We ran LDA (Quantum ESPRESSO, on a learned potential's structure) on the Mo Σ11(113) GB with a loose-site vacancy and S segregated to interstitial site 3 and found that its energy of segregation per defect is -0.43 eV.
We ran PET-MAD (a learned potential) on a Σ5(310) GB in Mo with interstitial O at site 3 and found that its energy of segregation per defect is -2.42 eV, its γ_GB is -0.82 J/m² and its excess volume is 0.571 angstrom.
When a Σ3(112) grain boundary in W with C at interstitial site 1 is calculated with r2SCAN (our DFT code, on a learned potential's structure, mesh ang: 32), the energy of segregation per defect is -1.72 eV and the γ_GB is -1.38 J/m².
We ran r2SCAN (our DFT code, on a learned potential's structure, mesh ang: 32) on the C-doped Mo Σ5(310) GB (tight-site substitution) and found that its energy of segregation per defect is -2.42 eV.
We ran r²SCAN on the S-doped Cu Σ11(113) GB (interstitial site 1) and found that its energy of segregation per defect is -0.23 eV and its excess volume is 1.67 angstrom.
When a Σ7(123) grain boundary in Ir (structure 2) with Si at interstitial site 3 is calculated with r²SCAN, the energy of segregation per defect is -1.94 eV, the γ_GB is 0.77 J/m², the excess volume is 0.667 angstrom and the GB resistance-area product (RA) is 0.72 fΩ m².
We ran LDA (VASP, on a learned potential's structure, mesh ang: 32) on a Σ7(123) iridium grain boundary with co-segregated interstitial silicon (site 2) and interstitial carbon (site 3) and found that its energy of segregation per defect is -0.91 eV.
When a (11-22) Ru GB with S solute in interstitial void 2 is calculated with PET-MAD (a learned potential), the energy of segregation per defect is 0.75 eV and the excess volume is 0.876 angstrom.
When Cu Σ5(210) GB + O_i (site 2, ×2 cell) is calculated with PET-MAD (a learned potential, grain ang: 20, relaxed ang: 15), the energy of segregation per defect is -1.03 eV, the γ_GB is 0.41 J/m² and the excess volume is 0.607 angstrom.
When a (10-11) grain boundary in Ru with C in hole 3 is calculated with r²SCAN, the energy of segregation per defect is -0.66 eV and the excess volume is 0.464 angstrom.
When a Σ3(112) grain boundary in W with H at interstitial site 1 and substitutional Si at the loose site, in a 3-fold supercell is calculated with r2SCAN (our DFT code, on a learned potential's structure, mesh ang: 24, spin orbit: True), the energy of segregation per defect is -0.33 eV and the γ_GB is 0.56 J/m².
When a Σ3(111) grain boundary in W with H at interstitial site 1 is calculated with PET-MAD (a learned potential), the energy of segregation per defect is -0.96 eV, the γ_GB is 1.47 J/m² and the excess volume is 0.406 angstrom.
When the Ir Σ11(113) grain boundary with P substituted at the tight site is calculated with r2SCAN (our DFT code, on a learned potential's structure, mesh ang: 24, spin orbit: True), the energy of segregation per defect is -1.34 eV.
When a Σ = 13 (320) boundary in molybdenum with two atoms missing (one from the expanded site, one from the compressed site) is calculated with r2SCAN (VASP, on a learned potential's structure, cutoff ev: 450, mesh ang: 32, semicore: True), the energy of segregation per defect is -1.80 eV and the γ_GB is 3.105 J/m².
When a Σ13(320) grain boundary in Rh with S in hole 1 and P for its roomy atom and P for its tight atom is calculated with r2SCAN (our DFT code, on a learned potential's structure, mesh ang: 32), the energy of segregation per defect is -1.39 eV and the γ_GB is -0.98 J/m².
When the Σ = 11 (113) boundary in rhodium with sulfur segregated to the large-volume substitutional site is calculated with PET-MAD (a learned potential), the energy of segregation per defect is -1.07 eV, the γ_GB is -1.00 J/m² and the excess volume is 1.19 angstrom.